Simulation summary

hydroxylated (0001) slab of wurtzite ZnO (bridging OH: 5.6 nm⁻²), F atom (bonded to 2 Zn of the surface) of reacted NF3 (split into NO (with O from the slab, on O) and 3 × F (on Zn)), coverage 0.92 × 10¹⁴ cm⁻² by r2SCAN ΔSCF on r2SCAN+rVV10 geometries (remark: its lab check passed, but had no case like this; the slab has an unscreened polarization field; the slab's own field lowers the top's lines by roughly 0.2 eV against the substrate's; other products may be lower) => core-level F 1s binding energy (from the vacuum level of the adsorbate-free surface, calibrated to one measured line) 686.62 eV
bare monoclinic HfO2(-111), surface O atom (bonded to 3 Hf, and to Si of the adsorbate; 0.5 Å below the adsorbate-free surface's top heavy atom) beside intact adsorbed SiH(NMe2)3, coverage 0.76 per nm² by HSE06 ΔSCF on r2SCAN+rVV10 geometries (remark: its lab check passed, but had no case like this) => core-level O 1s binding energy (from the vacuum level of the adsorbate-free surface, calibrated to one measured line) 536.01 eV, core-level O 1s binding-energy shift (relative to the substrate's own line) 0.52 eV
Si adatom on Zr(0001) by RPBE (remark: the same calculation in r2SCAN+rVV10 missed its lab check on barriers; probably depends on the cell's size; the program warned about an electronic state; the slab's magnetism may be an artefact) => barrier for exchange with a surface atom 0.697 eV
Ta (tantalum) (Im-3m), beryllium diffusing interstitially by RPBE on r2SCAN geometries (remark: not checked against measurements; activation energies built on it missed their lab check) => migration barrier (in all three dimensions) 0.26 eV
clean (110) surface of InP, O atom (bonded to H and C) of intact adsorbed HCOOH, coverage 0.68 × 10¹⁴ cm⁻² by PBEsol ΔSCF on r2SCAN+rVV10 geometries (remark: its lab check passed, but had no case like this; less sure, as electrons probably drifted into a level that the hole pulls down) => core-level O 1s binding energy (from the vacuum level of the adsorbate-free surface, calibrated to one measured line) 538.76 eV
amorphous In-Ga-Zn oxide (In:Ga:Zn = 2:1:1), metal with a share of the trapped electrons at an O vacancy (charge 0) by LAK ΔSCF on r2SCAN geometries (remark: not checked against measurements; a learned potential made the glass; some sites may ionize in a larger cell) => core-level Ga 2p binding-energy shift (relative to its element's mean in the defect-free film, mean over 21 sites where that is Ga) -0.30 eV, core-level Ga 2p binding-energy shift (relative to its element's mean in the defect-free film, lowest of 21 sites where that is Ga) -0.82 eV, core-level Ga 2p binding-energy shift (relative to its element's mean in the defect-free film, highest of 21 sites where that is Ga) 0.14 eV, scatter (1σ) of the core-level Ga 2p binding-energy shift (over 21 sites where that is Ga) 0.26 eV, core-level Ga 2p binding-energy shift (relative to its element's mean in the defect-free film, mean over the 18 sites where it's bonded to 3 O) -0.34 eV, core-level Ga 2p binding-energy shift (relative to its element's mean in the defect-free film, mean over the 3 sites where it's bonded to 4 O) -0.07 eV
chlorine-covered germanium (110) surface, reaction GeCl2(g) + Cl* → GeCl3* (insertion in a surface bond) at a surface Ge atom, 1.36 nm² supercell by transition-state theory on RPBE//r2SCAN+rVV10 (remark: not checked against measurements; includes the strain of a crowded layer) => log10 of the rate of crossing the barrier in s⁻¹ (from the gas at 1 Torr, per free site, 300 °C) -16.4, log10 of the rate of crossing the barrier in s⁻¹ (from the gas at 1 Torr, per free site, 400 °C) -13.9, log10 of the rate of crossing the barrier in s⁻¹ (from the gas at 1 Torr, per free site, 500 °C) -12.0
reaction Al(dmap)I2* → Al(dmap)I* + I* on Al/Ni-terminated NiAl(110), dmap: 1-dimethylamino-2-propoxide by rev-vdW-DF2 (remark: this method missed its lab check; a bond is so stretched that an adsorbate may be little more than its pieces; the barrier may be too low, as DFT didn't follow the whole path) => activation barrier from the adsorbed reactant 0.05 eV
the Ti-terminated C49 TiSi2(010) / 7 atomic planes of Ta-terminated rock-salt TaN(111) / Ti-terminated C49 TiSi2(010) junction, listed from the bottom up, matched at 8:12:8 surface cells, strained by up to 2.9%, each crystal's close-packed rows turned from the last one's by 11° then 11° by r²SCAN (remark: an idealized interface) => interlayer spacing (between the TaN and the upper TiSi2) 2.25 Å, shortest N-Si distance (between the TaN and the upper TiSi2) 3.37 Å, shortest N-Ti distance (between the TaN and the upper TiSi2) 3.61 Å, shortest Ta-Si distance (between the TaN and the upper TiSi2) 2.63 Å, shortest Ta-Ti distance (between the TaN and the upper TiSi2) 2.67 Å
freestanding graphene, one impact of a neutral 50 eV Ar atom, 55° off-normal incidence, aimed along a line 1.92 Å from one top-layer C atom and 1.27 Å from another, substrate temperature 0 K, depths relative to the highest substrate atom, negative above it by r2SCAN molecular dynamics (remark: one trajectory, not a mean) => distance from the projectile to its nearest atom (at 0.8 fs) 3.45 Å, distance from the projectile to its nearest atom (at 5 fs) 3.11 Å, distance from the projectile to its nearest atom (at 9.2 fs) 2.82 Å, distance from the projectile to its nearest atom (at 13.4 fs) 2.47 Å, distance from the projectile to its nearest atom (at 17.6 fs) 2.07 Å, distance from the projectile to its nearest atom (at 21.9 fs) 1.76 Å
interstitially incorporated N2 molecule in amorphous gallium-zinc oxide (Ga:Zn molar ratio of 1:5), Fermi level at the bottom of the conduction band, with N2 gas as the reference state by r²SCAN (remark: a learned potential made the glass; not checked against measurements; without dispersion) => standard deviation over sites beside voids of the formation energy (charge 0) 0.35 eV
Ag_i near the a-Al2O3/a-InGa3Zn2O8 interface, 1.5 Å into amorphous InGa3Zn2O8 from interface 2, bonded to 4 O at charge +3 and to 3 O + 1 Zn at charge +1 by HSE (remark: one site in one model; the defect moves or rebonds away from this site) => net spin moment (charge state +3) 0.00 μB, length of the Ag atom's shortest bond, to O (charge state +3) 1.954 Å, intrinsic atomic orbital (IAO) charge of the Ag atom (charge state +3) 1.37 e
GaN(0001) with 0.75 ML OH and 0.25 ML H2O together capping every top Ga atom, C atom (in C5HF6O2, which has no bond to the surface; bonded to O and 2 C; one of 2 alike) of reacted hexafluoroacetylacetone (enol) (split into C5HF6O2 (with no bond to the surface) and H (on O)), coverage 0.95 × 10¹⁴ cm⁻² by r2SCAN ΔSCF on r2SCAN+rVV10 geometries (remark: not checked against measurements; the slab has an unscreened polarization field; the surface is metastable, as it has a lower form; other products may be lower; less sure, as electrons probably drifted into a level that the hole pulls down) => core-level C 1s binding-energy shift (relative to C bonded to O and 2 C in gaseous Hhfac, a mean over 2 such atoms) -2.21 eV, final-state (screening) part of the C 1s shift (relative to C bonded to O and 2 C in gaseous Hhfac, a mean over 2 such atoms) -1.16 eV
a-In-Zn-O (cation ratio In:Zn = 2:1), metal atom (of those within 4 Å) whose 1s level changes most at interstitial H (charge +1) by HSE06 on r2SCAN geometries (remark: such values missed their lab check, which had only other elements; a learned potential made the glass; some sites include a lasting rearrangement of the glass) => size of the quadrupole coupling C_Q of ¹¹⁵In (mean over 18 sites where that is In) 257 MHz, size of the quadrupole coupling C_Q of ¹¹⁵In (lowest of 18 sites where that is In) 130 MHz, size of the quadrupole coupling C_Q of ¹¹⁵In (highest of 18 sites where that is In) 419 MHz, scatter (1σ) of the size of the quadrupole coupling C_Q of ¹¹⁵In (over 18 sites where that is In) 76 MHz, size of the quadrupole coupling C_Q of ¹¹⁵In (mean over the 11 sites where it's bonded to 5 O) 274 MHz, size of the quadrupole coupling C_Q of ¹¹⁵In (mean over the 6 sites where it's bonded to 6 O) 229 MHz
pre-reaction complex of the gas-phase protolysis Ga(C2H5)3 + PH3 → Ga(C2H5)2(PH2) + C2H6, singlet state by PBE0-D3(BJ)//ωB97X-D3(BJ) (remark: not checked against measurements) => enthalpy at 298 K relative to the separated reactants -40.1 kJ/mol
4H-SiC (P63mc), O on C's site next to Si on C's site, 4H polytype, charge +1, spin 1/2, on the hexagonal site of C and the quasi-cubic site of C, about Cs symmetry, nucleus: Si with 4 C at 1.85 to 1.88 Å, 2.93 Å from the atom with the most spin, mean of 2 alike by PBEsol on HSE06 geometries (remark: this charge is never the stable one; the isotropic part lacks core polarization) => isotropic ²⁹Si hyperfine coupling a -32.3 MHz, axial ²⁹Si hyperfine coupling b (A∥ = a + 2b) -1.56 MHz
solid Fe(C11H11ClSi) (C11H11ClSi has SMILES C[Si](Cl)(c1ccc[cH-]1)c1ccc[cH-]1), molecular crystal, space group Cc, 2 formula units per primitive cell by r2SCAN-D4//rev-vdW-DF2 (remark: the same calculation in rev-vdW-DF2 missed its lab check on differences between like compounds) => static sublimation energy (no vibrations) 89.2 kJ/mol, sublimation enthalpy at 298 K 84.3 kJ/mol, D4 dispersion part of the static sublimation energy 56.1 kJ/mol
ordered Hf0.5Zr0.5O2 (Pc), C_O-W_Hf, polar orthorhombic phase, Hf and Zr in alternate (001) planes, charge -1, spin 1/2, on the O site with 1 Hf and 2 Zr at a mean 2.11 Å, about C1 symmetry, nucleus: Zr with 6 O at 2.10 to 2.28 Å and 1 C at 2.15 Å, 3.53 Å from the atom with the most spin by DD-PBE0 on HSE06 geometries (remark: not checked against measurements) => quadrupole coupling eQVzz/h of ⁹¹Zr -24.4 MHz
amorphous InGaZnO_x (In/Ga/Zn molar ratio 2/1/2), O atom (neighbours Ga at 1.89 Å (which has 4 O), In at 2.20 Å (5 O), In at 2.23 Å (6 O), In at 2.35 Å (5 O)), sample 5, generated by quenching, no defect introduced, smeared by 1 eV, energy axis anchored to the peak position measured for ZnO by LAK with a full core hole on r2SCAN geometries (remark: such values missed their lab check; a learned potential made the glass) => onset of the O K-edge absorption (where the cross-section reaches 0.25 Mb) 531.41 eV, centroid of the O K-edge absorption (over 528 to 548 eV) 538.81 eV, peak energy of the O K-edge absorption (1st of 3 peaks) 533.2 eV, peak energy of the O K-edge absorption (2nd of 3 peaks) 539.8 eV, peak energy of the O K-edge absorption (3rd of 3 peaks) 544.7 eV
amorphous InGaZnO_x (In/Ga/Zn molar ratio 3/1/1), Zn atom (bonded to 4 O at 1.92 to 2.02 Å), defect-free, melt-quenched sample 6 by LAK on r2SCAN geometries (remark: such values missed their lab check; a learned potential made the glass) => quadrupole coupling C_Q of ⁶⁷Zn -14.8 MHz
beta-Ga2O3 (C2/m), Fe on Ga's site next to Zn on Ga's site, charge 0, spin 2, on the Ga site with 4 O at a mean 1.84 Å and the Ga site with 6 O at a mean 2.00 Å, about C1 symmetry, nucleus: Ga with 6 O at 1.92 to 2.06 Å, 3.07 Å from the atom with the most spin by PBEsol on HSE06 geometries => quadrupole coupling eQVzz/h of ⁶⁹Ga 18.0 MHz, net spin on the atom (in its Voronoi cell) 0.008 electrons
amorphous In-Ga-Zn oxide (In:Ga:Zn = 10:1:1), O atom (bonded to 3 In and 1 Ga; 3.02 Å from the defect) at an O vacancy holding two H (charge +2; as one H on metal and a hydroxyl; the missing O was bonded to 2 Ga and 1 Zn; nearest metals Ga at 1.8 Å, Zn at 1.9 Å, Ga at 2.8 Å, Ga at 3.2 Å and In at 3.5 Å) by HSE06 on r2SCAN geometries (remark: such values missed their lab check; a learned potential made the glass) => quadrupole coupling C_Q of ¹⁷O -2.51 MHz
Ru(0001) with 1 ML of H in fcc sites, surface Ru atom (bonded to 3 H and 9 Ru, and to B of the adsorbate; 0.1 Å above the adsorbate-free surface's top heavy atom; one of 3 alike) beside intact adsorbed BH3, coverage 0.99 × 10¹⁴ cm⁻² by r2SCAN+rVV10 (remark: a bond of the surface opens) => shortest bond length Ru-H 1.71 Å, longest bond length Ru-H 1.85 Å, shortest bond length Ru-Ru 2.66 Å, longest bond length Ru-Ru 2.74 Å, bond length Ru-B (to the adsorbate) 2.29 Å
an O vacancy with 2 N in place of 2 O beside it near the interface of amorphous HfO2 on amorphous In2O3, 0.6 Å into the amorphous In2O3 from interface 1 by HISS (remark: one site in one model; one charge is only metastable; the glass itself may hold the carrier; a nearby site is lower; a lower state of another sort isn't counted; includes a wider rearrangement of the stack; an unsure charge correction; the same calculation in HSE06 missed its lab check) => transition level above valence band of amorphous In2O3 (+5/+4) 3.64 eV
NbN (P-6m2), Cl trapped at a vacancy of Nb, Cl next to 6 N and 8 Nb by PBEsol on rescaled r2SCAN geometries (remark: not checked against measurements; the small cell strains the interstitial, raising its energy) => binding energy of interstitial Cl to the vacancy (positive if they attract, without zero-point energy) 5.06 eV, binding energy of interstitial Cl to the vacancy (positive if they attract, with zero-point energy from r2SCAN) 5.09 eV
the reaction Al(CH3CH(CH2)CH3)(acac)* → Al(CH3CH(CH2)CH3)* + acac* on Al-terminated Ni2Al3(10-11), acac: acetylacetonate by optB88-vdW//rev-vdW-DF2 (remark: the same calculation in rev-vdW-DF2 missed its lab check) => activation barrier from the adsorbed reactant 1.44 eV
bare Co(0001), ordered monolayer of the phosphonic acid C12H24F3O3P (R-PO(OH)2 → RPO3H* + ½ H2, R = 12,12,12-trifluorododecyl), 3.81 molecules per nm², 1 per cell by optB88-vdW on rev-vdW-DF2 geometries (remark: this kind of calculation missed its lab check; such changes were mostly too negative; noisy by about 0.05 eV) => change in work function on coating -0.12 eV
O vacancy in the interfacial region of orthorhombic Hf0.5Zr0.5O2(100) on amorphous SiO2, 1.9 Å into the a-SiO2 from interface 1 by TASK (remark: one site in one model; shallow levels aren't counted; the defect moves or rebonds away from this site; a nearby site is lower; a lower state of another sort isn't counted) => stable charge with the Fermi level at the VBM of orthorhombic Hf0.5Zr0.5O2 2 e, stable charge with the Fermi level at the CBM of orthorhombic Hf0.5Zr0.5O2 0.00 e
rutile titanium dioxide (P42/mnm), Os_Ti, charge +2, S = 1, approximately C2h symmetry by r2SCAN on HSE06 geometries => net spin on all the O atoms 0.63 electrons, net spin on all the Os atoms 1.24 electrons, net spin on all the Ti atoms 0.12 electrons
InGaZnO4 (R3m) with Br on 6.25% of the O sites (3.1×10²¹ cm⁻³), crystal with Ga and Zn in separate layers, periodic array of neutral dopants, site beside 1 Ga and 3 Zn, at the undoped r2SCAN lattice, site symmetry 3m, no spin-orbit coupling by HSE06 on r2SCAN geometries (remark: not checked against measurements; the structure may be peculiar to so small a cell; the mass is rough, as the band is strongly mixed) => band velocity relative to the undoped band's (corrected for the array's band folding, at the Fermi surface) 0.99
Si_Sn point defect in unsupported puckered 2D SnS by dielectric-dependent range-separated hybrid r2SCAN (remark: the defect holds the carrier little better than the perfect sheet does; the same atoms are lower as another defect; one charge is never the lowest in HSE06 (negative U); such values missed their lab check) => transition level above valence band (0/-1) 2.81 eV, transition level below conduction band (0/-1) 0.27 eV, transition level relative to the vacuum level (0/-1) -2.86 eV
amorphous Si28B6P4O75 (BPSG, 3 B : 2 P : 14 Si), reaction B-O + CH3OH → B-OCH3 + H-O of one molecule with one B-O bond, one representative bond, r = 1.36 Å, attacked atom B (neighbors O ×3), leaving atom O (neighbors B ×1, Si ×1, bond angle 139°) by r2SCAN+rVV10 (remark: not checked against measurements; the glass is a bond-switching model; other bonds change too) => energy of the molecule beside the bond before it reacts (relative to the free gas and the empty glass) -0.51 eV